Simulation summary

[HSE] zinc-blende ZnTe, Nb_Zn: distance from the Nb atom to its nearest neighbour, Te (charge +1) = 2.72 Å, displacement of the Nb atom from the lattice site (charge +1) = 0.09 Å, distance from the Nb atom to its nearest neighbour, Te (charge -2) = 2.60 Å, displacement of the Nb atom from the lattice site (charge -2) = 0.83 Å
[HSE] alpha-As2Te3, Nb_As, 4i site, CN = 6 (Te), mean d = 2.87 Å (remark: this charge state isn't settled): distance from the Nb atom to its nearest neighbour, Te (charge +2) = 2.57 Å, displacement of the Nb atom from the lattice site (charge +2) = 0.06 Å, distance from the Nb atom to its nearest neighbour, Te (charge +1) = 2.73 Å, displacement of the Nb atom from the lattice site (charge +1) = 0.21 Å, distance from the Nb atom to its nearest neighbour, As (charge -2) = 2.60 Å, displacement of the Nb atom from the lattice site (charge -2) = 0.68 Å